A (111) slab of NiSiW (#62) (no spin) was studied in r²SCAN, where its surface energy equals 2.57 J/m². Within r²SCAN, a (100) slab of Al16Hf6Ni7 (#225) (no spin) is found to have a surface energy of 2.10 J/m². Within r²SCAN, a (314) slab of Ir3Sc4Zn (#139) is found to have a surface energy of 1.83 J/m². Within r2SCAN+rVV10, a (101) slab of Cu4Te4Zr (#121) is found to have a surface energy of 0.60 J/m². A (112) slab of Nb4Si3W (#140) was studied in r²SCAN, where its surface energy equals 2.35 J/m². Within GGA-PBEsol, a (101) slab of O3RhY (#62) (remark: may be polar) is found to have a surface energy of 1.85 J/m². Within r2SCAN+rVV10, a (001) slab of Te4TiZr (#10) is found to have a surface energy of 0.19 J/m². Within r2SCAN+rVV10, the (0001) surface of PbZrO3 (R-3) is found to have a surface energy of 0.18 J/m².